1. monoclinic Hf2FeSi2 [C2/m], As substituting for Si (next to 1 Fe, 7 Hf and 1 Si), 1 in 12: PBEsol energy of substitution 0.04 eV
2. Pd20Te7 [R-3], B substituting for Te (12-fold site), 1 in 7: PBEsol energy of substitution 1.80 eV
3. orthorhombic AuCu [Pmma], Pd substituting for Au, 1 in 16: PET-OMat-S (machine-learned potential) energy of substitution -0.24 eV
4. tetradymite-type Bi2Se2Te, Ru substituting for Bi, 1 in 14: rVV10 energy of substitution 1.42 eV
5. monoclinic In4N3P [Pm], As substituting for N (site 2 of 3), 1 in 12: r2SCAN+D3(BJ)-ATM energy of substitution 0.41 eV
6. rhombohedral CaC6, La substituting for Ca, 1 in 8: optB86b-vdW (remark: doubtful: it includes the strain energy of another functional's geometry) energy of substitution -0.38 eV
7. KNbO3 [Amm2], Na substituting for K, 1 in 6: HSE06 energy of substitution 0.15 eV
8. monoclinic LaCuZr2N4 [P2_1/m], Zn substituting for Cu, 1 in 4: r2SCAN energy of substitution -0.33 eV
9. D019 MoIr3, In substituting for Ir, 1 in 18: r2SCAN energy of substitution 1.65 eV
10. tetragonal Ru2Al3 [I4/mmm], Li substituting for Al (next to 6 Al and 8 Ru), 1 in 15: r2SCAN energy of substitution 2.32 eV
11. ilmenite nickel titanate [R-3], Ge substituting for Ni, 1 in 8: r2SCAN+rVV10 (remark: not the ground state) energy of substitution 1.32 eV
12. Y2TeS [R3m], I substituting for Te, 1 in 13: PET-OMAD-S (machine-learned potential) energy of substitution 0.74 eV
13. chalcopyrite silver aluminum selenide, S substituting for Se, 1 in 16: PBEsol energy of substitution -0.35 eV
14. stannite-type Cu2HgSnTe4, Co substituting for Hg, 1 in 4: r2SCAN energy of substitution 0.40 eV
15. orthorhombic La2Cu2O5 [Pbam], Lu substituting for La, 1 in 8: PBEsol energy of substitution 0.48 eV
16. monoclinic In2Te3 (indium(III) telluride) [Cm], Se substituting for Te (3-fold site), 1 in 21: PBEsol energy of substitution -0.32 eV
17. monoclinic Ag2MnF5 [C2/c], Hg substituting for Ag, 1 in 8: r2SCAN+rVV10 energy of substitution 0.66 eV
18. monoclinic Hf4Zr3C7 [Cm], N substituting for C (site 4 of 7), 1 in 21: r2SCAN energy of substitution -2.24 eV
19. tetragonal BaCu2O2 [I4_1/amd], Ni substituting for Cu, 1 in 12: PBEsol (remark: doubtful: it relaxed to a cell whose proportions differ from the given one's by over 8%) energy of substitution 0.65 eV
20. Ba2Pd4Sn3Bi [C222], Pb substituting for Sn (5-fold site), 1 in 9: PET-OMat-S (machine-learned potential) energy of substitution 0.52 eV
21. trigonal InGeO3 [P-31m], Pb substituting for Ge, 1 in 6: LDA (remark: doubtful: it includes the strain energy of another functional's geometry) energy of substitution 2.18 eV
22. Heusler Co2MnGa [Fm-3m], Si substituting for Mn, 1 in 8: MACE-MPA-0 (machine-learned potential) energy of substitution -0.64 eV
23. rhombohedral Sr4HgPb2 [R-3m], In substituting for Pb, 1 in 8: MACE-MPA-0 (machine-learned potential) energy of substitution 0.60 eV
24. orthorhombic GaAlPAs [Pmm2], Cd substituting for Al, 1 in 8: PBEsol (remark: doubtful) energy of substitution 1.62 eV